{"compound": "Ru3Co2Ni", "space_group": "P-3m1", "method": "revPBE", "net spin moment [Bohr magnetons per atom]": 0.50}
{"compound": "TaMnFe4", "space_group": "P-6m2", "method": "DFT-PBEsol", "net spin moment [Bohr magnetons per atom]": 1.44}
{"compound": "Ni8CN", "space_group": "P4/mmm", "method": "DFT-r2SCAN", "net spin moment [Bohr magnetons per atom]": 0.38}
{"compound": "Sr2PbRuO6", "space_group": "P4/mmm", "method": "DFT (LDA)", "net spin moment [Bohr magnetons per atom]": 0.21}